| Compound | Symmetry | Case | Method | Remark | Result |
|---|---|---|---|---|---|
| OH- and H-passivated Si(100)-2×1 (one of each per dimer, OH lining one side of the row and H the other) | - | C atom (in C4H12NSi; bonded to 2 H, N and C; one of 2 alike) of the adsorbed product of the step O-H* + SiH2(NEt2)2 → O-SiH2(NEt2)* + HNEt2, θ = 0.85 nm⁻² | HSE06 ΔSCF on r2SCAN+rVV10 geometries | not checked against measurements; the surface is metastable, as it has a lower form; the product may have lower forms | C 1s core-electron binding-energy shift referenced to the C with 2 H, N and C neighbours in gas-phase bis(diethylamino)silane -0.56 eV |
| SiO₂ on (1-100) 4H-SiC | - | C atom (bonded to 1 H at 1.10 Å and 3 Si at 1.89 Å; bonded to the added H; 3.0 Å into the 4H-SiC from the interface) at interstitial H (charge +1; 2.1 Å into the 4H-SiC from the interface) in a stack | r2SCAN ΔSCF on HSE06 geometries | atoms' shifts narrowly missed their lab check; one small model of the interface | C 1s CLS vs. the mean BE inside defect-free 4H-SiC 1.29 eV |
| clean Co(0001) surface | - | C atom (bonded to H and 2 C) of intact adsorbed PhSH, θ = 1.19 nm⁻² | r2SCAN ΔSCF on r2SCAN+rVV10 geometries | not checked against measurements; at best metastable, as a reacted form is lower | core-level C 1s binding-energy shift (relative to C bonded to H and 2 C in gaseous PhSH, 1.39 and 1.39 Å from its heavy neighbours, after adding the adsorbate-free surface's work function) -0.39 eV; initial-state part of the C 1s shift (relative to C bonded to H and 2 C in gaseous PhSH, 1.39 and 1.39 Å from its heavy neighbours, after adding the adsorbate-free surface's work function) 2.45 eV; final-state (screening) part of the C 1s shift (relative to C bonded to H and 2 C in gaseous PhSH, 1.39 and 1.39 Å from its heavy neighbours, after adding the adsorbate-free surface's work function) -2.84 eV |
| gaseous 1,1-dimethylhydrazine (Me2NNH2) | - | C atom (bonded to 3 H and N; one of 2 alike), in the isolated-molecule limit | CCSD(T) with a fixed core hole on r2SCAN+rVV10 geometries | - | C 1s chemical shift referenced to the carbon atom bonded to 4 H in the free CH₄ molecule 0.45 eV |
| clean W(110) surface | - | C atom (in C4H10O2P; bonded to 3 H and C) of reacted BuPO3H2 (split into C4H10O2P (on W) and OH (on W)), θ = 0.67 nm⁻² | r2SCAN ΔSCF on r2SCAN+rVV10 geometries | not checked against measurements; other products may be lower | core-level C 1s binding-energy shift (relative to C bonded to 3 H and C in gaseous BuPO3H2, after adding the adsorbate-free surface's work function) -1.10 eV; initial-state part of the C 1s shift (relative to C bonded to 3 H and C in gaseous BuPO3H2, after adding the adsorbate-free surface's work function) 0.73 eV; final-state (screening) part of the C 1s shift (relative to C bonded to 3 H and C in gaseous BuPO3H2, after adding the adsorbate-free surface's work function) -1.83 eV |
| low-cristobalite SiO₂ (101) facet terminated by single silanols at 4.9/nm² | - | C atom (in C3H11HfO3Si; bonded to 3 H and Si; one of 3 alike) of the adsorbed product of the step Hf-O-H* + SiMe3(NMe2) → Hf-O-SiMe3* + HNMe2 (earlier: HfCl4 binds at O-H and loses Cl as HCl, then H2O replaces the grafted group's Cl with OH, releasing HCl (three times)), θ = 0.61 nm⁻² | PBEsol ΔSCF on r2SCAN+rVV10 geometries | not checked against measurements; the product may have lower forms | XPS chemical shift of C 1s with respect to C bonded to 3 H and one Si in gaseous (dimethylamino)trimethylsilane -0.03 eV |
| clean Mo(110) surface | - | C atom (bonded to H and 2 C, and to Mo of the surface; C-C 1.43 to 1.45 Å, C-surface Mo 2.20 Å; one of 2 alike) of intact adsorbed pyridine, θ = 0.89 nm⁻² | RPBE ΔSCF on r2SCAN+rVV10 geometries | not checked against measurements | core-level C 1s binding-energy shift (relative to C bonded to H and 2 C in gaseous pyridine, the lower in binding energy of 2 such, after adding the adsorbate-free surface's work function) -2.18 eV |
| monoclinic HfO2 | P21/c | C on O's site next to Nb on Hf's site, charge +3, on the O site with 3 Hf at 2.04 to 2.14 Å, atom: C with 2 O at 1.50 Å, 1 Nb at 2.02 Å and 2 Hf at 2.38 to 2.79 Å, part of the defect | r2SCAN ΔSCF | such values missed their lab check | C 1s XPS chemical shift vs. interstitial C (q = +4) -5.64 eV; C 1s BE shift due to initial-state effects, relative to the C_i defect at q = +4 -4.68 eV; C 1s XPS shift due to final-state effects (referenced to interstitial carbon in the +4 charge state) -0.96 eV |